DFT results

At the r²SCAN level, a Si dangling bond back-bonded to three C atoms near the interface of SiO<sub>2</sub> on the polar faces of 4H-SiC (model 3) (0.6 Å into the 4H-SiC from interface 1, the Si face, (0001), of 4H-SiC against SiO2, total charge +1, reaction: Si-H + H in a bond of the channel → bare Si + H2) (remark: one path at one site in one model; the same calculation in HSE06 missed its lab check) shows an energy of the initial state relative to the neutral dangling bond alone, H2 in the gas and a hole at the valence edge of 4H-SiC of -1.30 eV, an energy of the transition state relative to the neutral dangling bond alone, H2 in the gas and a hole at the valence edge of 4H-SiC of -0.16 eV and an energy of the final state relative to the neutral dangling bond alone, H2 in the gas and a hole at the valence edge of 4H-SiC of -1.21 eV.